Calculated properties

* clean anatase TiO2(101) surface, Si atom (bonded to 2 H and 2 Cl) of intact adsorbed SiH2Cl2, coverage 0.86 per nm²: r²SCAN ΔSCF on r²SCAN+rVV10 geometries (remark: its lab check passed, but had no case like this; at best metastable, as a reacted form is lower) core-level Si 2p3/2 binding energy (from the vacuum level of the adsorbate-free surface, calibrated to one measured line) 108.38 eV
* clean β-Si3N4(0001) surface, surface Si atom (bonded to 3 N, and to F of the adsorbate; 0.2 Å below the adsorbate-free surface's top heavy atom; one of 3 alike) beside reacted ClF3 (split into Cl (on N) and 3 × F (on Si)), coverage 0.67 per nm²: HSE06 ΔSCF on r²SCAN+rVV10 geometries (remark: its lab check passed, but had no case like this; the surface is metastable, as it has a lower form; other products may be lower) core-level Si 2p3/2 binding energy (from the vacuum level of the adsorbate-free surface, calibrated to one measured line) 107.41 eV, core-level Si 2p3/2 binding-energy shift (relative to the substrate's own line) 0.60 eV